amorphous GaZnO_x (Ga/Zn = 2/1), O atom (bonded to 2 Ga and 1 Zn; 2.61 Å from the defect) at an O vacancy holding two H (charge +2; as one H on metal and a hydroxyl; the missing O was bonded to 2 Ga and 2 Zn; nearest metals Ga at 1.7 Å, Ga at 2.3 Å, Zn at 2.4 Å, Zn at 2.5 Å and Ga at 3.5 Å) by DFT (r2SCAN) (remark: not checked against measurements; a learned potential made the glass; without the cell's charged background, about 0.2 eV higher per unit of positive charge; with the core hole its sign may differ) → initial-state O 1s core-level binding energy shift relative to the O average in the defect-free film 0.51 eV, O 1s binding energy shift in the initial-state approximation, relative to the same atom without the defect 0.26 eV
bixbyite indium oxide, technetium-on-indium substitution (TcIn), at the In site with 6 O neighbors (average distance 2.18 Å), spin moment 2 μB in the +2 charge state and 3 μB in the +1 charge state, with the +2 charge state in a metastable structure by HISS (remark: the host also self-traps holes; from an extrapolated curve; such barriers missed their lab check, and real ones can be far lower) → classical thermal barrier for hole capture from the 1D configuration-coordinate model, starting charge state +1 0.00 eV
clean (110) surface of molybdenum, band of the in-plane vibration of H bonded to three Mo (the lower in wavenumber of 2 such; one mode per cell) at the reacting site after the step C5H5* → C5H4* + H* (earlier: Cp is adsorbed alone), 1.1 nm² surface cell by r2SCAN+rVV10 (remark: not checked against measurements; the product may have lower forms) → IR band intensity per simulation cell (electric field along the surface normal) 0.3 km/mol
HfZrO4 (Pc), W on Hf's site next to interstitial H, net spin 1 μB at charge +2 and 2 μB at charge +1, in a metastable form at charge +1 by DFT (r2SCAN) (remark: the pair isn't bound at some charges; such energies were too low in their lab check) → vertical photoluminescence energy for electron capture at charge +2 1.01 eV, vertical photoionization energy for electron emission from charge state +1 2.70 eV
TiSi<sub>2</sub>(131) surface step Ti(CH<sub>3</sub>)(ad) → Ti(CH<sub>2</sub>)(ad) + H(ad) (Strukturbericht C54, Si/Ti-terminated, cell edges a < b < c) by harmonic transition-state theory on r2SCAN+rVV10//rev-vdW-DF2 (remark: the same calculation in rev-vdW-DF2 missed its lab check on barriers) → 200 °C forward rate constant, log10(k/s⁻¹) 1.8, 300 °C forward rate constant, log10(k/s⁻¹) 3.6, 400 °C forward rate constant, log10(k/s⁻¹) 4.9, log10 of the site-normalized backward rate constant in s⁻¹ at unit coverages, 300 °C 8.8
rutile titanium dioxide (No. 136), molybdenum-on-titanium substitution (MoTi), charge -1, spin 3/2, about D2h symmetry, nucleus: Mo with 6 O at 2.05 to 2.06 Å, part of the defect and with the most spin by r2SCAN on HSE06 geometries → Voronoi atomic spin population ρ 2.012 electrons
α-quartz GeO2 (P3121), N on O's site next to Y on Ge's site, in its lowest form at each charge by hybrid DFT (HSE06) (remark: the pair may not be bound; the supercell may bias an open shell's anisotropy; its two charges lie on unlike sites or axes; not checked against measurements) → CTL (0/-1) referenced to the valence band edge, cell volume changed hydrostatically by -1.5% 3.545 eV, CTL (0/-1) referenced to the valence band edge, cell volume changed hydrostatically by +1.5% 3.520 eV, Fermi level above E<sub>V</sub> at which the stable charge state changes between 0 and -1, with +2% biaxial strain in the (001) plane 3.510 eV, (0/-1) charge transition level above the VBM at -1% strain under uniaxial stress along [100], most favorable defect orientation 3.554 eV, (0/-1) charge transition level above the VBM at +1% strain under uniaxial stress along [100], most favorable defect orientation 3.536 eV
reconstructed amorphous HfO<sub>2</sub> with F, recoil ejection of F from the surface, F knocked outward at 0° to the surface normal, no atom higher, 1 F-Hf bond to the substrate, 1.19 nm² supercell at 0 K by PBEsol on r2SCAN geometries (remark: not checked against measurements; a learned potential made the glass) → energy to remove a neutral F atom to infinity without relaxation 7.63 eV
initially bare wurtzite ZnO(10-10), then modified (O replaced by 2 Cl: 1.5 per nm²), recoil ejection of Zn from the surface, kick along the outward normal to the Zn atom, which has 2 Zn-O and 2 Zn-Cl bonds to the surface and lies 2.85 Å below the highest atom, 1.34 nm² cell at 0 K, one trajectory after a recoil of 13.85 eV, the departing fragment being the kicked atoms with any ligands that hung on them, less any that have broken away by r2SCAN molecular dynamics → E<sub>kin</sub>,n of the outgoing fragment at 67.82 fs 5.75 eV, E<sub>kin</sub>,n of the outgoing fragment at 81.35 fs 4.78 eV, E<sub>kin</sub>,n of the outgoing fragment at 93.7 fs 4.01 eV, E<sub>kin</sub>,n of the outgoing fragment at 110.21 fs 3.10 eV, E<sub>kin</sub>,n of the outgoing fragment at 128.18 fs 2.32 eV, E<sub>kin</sub>,n of the outgoing fragment at 147.98 fs 1.73 eV
a 3-atom Nb cluster on β-Si3N4(10-10) with 4.5 NH2 and 4.5 NH per nm², lowest form found, unreacted with the surface by DFT-PBEsol (remark: the same calculation in r2SCAN+rVV10 missed its lab check; rests on an intact structure that is metastable against reacting with the surface; the program warned about an electronic state; the flat form isn't level) → per-atom atomization energy of the supported cluster, to free atoms and the bare surface 4.53 eV
SiH<sub>3</sub>SiH<sub>2</sub> on CH<sub>3</sub>O-covered, Si-terminated NbSi<sub>2</sub>(10-12) (CH<sub>3</sub>O coverage 7.8 nm⁻²), supercell area of 1.53 nm² by rev-vdW-DF2 (remark: the surface itself rearranges; an adsorbed state may be short-lived) → shortest Si–Nb bond length between adsorbate and surface 2.70 Å, shortest bond from adsorbate Si to surface Si 2.83 Å, longest intra-adsorbate Si-H bond length 1.51 Å, Si–Si bond length in the adsorbate 2.38 Å
acid hydrolysis of the Si–N bond in the silicon nitride cluster model Si(OH)<sub>3</sub>-NHSi(NH<sub>2</sub>)<sub>3</sub> by H<sub>3</sub>O⁺ in aqueous solution, associative pathway, 3 additional explicit waters, etchant concentration 1 mol/L by ωB97M-V/C-PCM//B3LYP-D4 (remark: this method missed its lab check) → G(reactant complex) − G(separated reactants) at 25 °C -31.4 kJ/mol, Gibbs energy of activation Δ‡G for TS1 measured from the isolated reactants (formation of the Si-O bond, 25 °C) 22.2 kJ/mol, G<sub>rel</sub> of the 1st intermediate (adduct, T = 25 °C, referenced to separated reactants) 5.6 kJ/mol, G(TS2) − G(separated reactants) for H transfer at 25 °C 17.1 kJ/mol, relative free energy at 25 °C of the adduct formed as the second intermediate, with the sum of the isolated reactants set to zero -18.1 kJ/mol, Gibbs energy ΔG of the Si–N bond-breaking transition state TS3 at 25 °C referenced to infinitely separated reactants -16.5 kJ/mol
low-cristobalite SiO<sub>2</sub> (101) facet terminated by single silanols at 4.9/nm², O atom (in CHFeO2; bonded to C and Fe; accepting an H bond from O; one of 2 alike) of the adsorbed product of the step O-Fe(C5H5)* + HCOOH → O-Fe(O2CH)* + CpH (earlier: FeCp2 binds at O-H and loses Cp as CpH), θ = 0.61 nm⁻² by r2SCAN on r2SCAN+rVV10 geometries (remark: the product may have lower forms; less sure, as electrons probably drifted into a level that the hole pulls down) → Bader charge of O with the core hole (hole charge included) -0.72 e, number of electrons gained by the adsorbate on core-hole formation from Bader analysis, which overestimates the charge transfer 0.17
cyclo[CH(CH<sub>3</sub>)CH<sub>2</sub>N(CH<sub>3</sub>)<sub>2</sub>SiO]* → SiOCH(CH<sub>2</sub>N(CH<sub>3</sub>)<sub>2</sub>)(CH<sub>3</sub>)* over the (111)-oriented Ni surface by RPBE//rev-vdW-DF2 (remark: the surface itself rearranges; further bonds break past the saddle) → E<sub>TS</sub> − E<sub>IS</sub>, with the adsorbed reactant as initial state 2.85 eV
otherwise clean AlN(10-10), reaction NH2* + H* → NH* + H2(g) (elimination from an adsorbed fragment; the group's H leaves with the other site's H) at two bonded surface atoms (Al-NH2 and N-H), 1.23 nm² cell by r2SCAN+rVV10 (remark: not checked against measurements; other bonds change too; the initial surface has a lower form; the path's product lies well above the lowest; the surface rearranged as it relaxed) → reaction energy ΔE<sub>r</sub> to the isolated products 4.42 eV, ΔE<sub>r</sub> to the adsorbed product state, prior to desorption 4.30 eV
elementary step SiHCl<sub>3</sub>* → SiCl<sub>3</sub>* + H* on TaSi<sub>2</sub>(10-12) (Si termination) with CH<sub>3</sub>O pre-adsorbed at 7.9 per nm², supercell area of 1.53 nm² by harmonic transition-state theory on RPBE//rev-vdW-DF2 (remark: the layer has a lower arrangement that the search missed; the surface itself rearranges; counts from the reactant's rearranged layer; the search may have missed a lower arrangement of the layer; may include a further rebuilding of the surface; the barrier may be too low, as DFT didn't follow the whole path; may be too fast, as any rise to the separated fragments isn't counted) → log10(reaction probability per collision from the gas) at 300 °C, site blocking by the layer ignored -13.6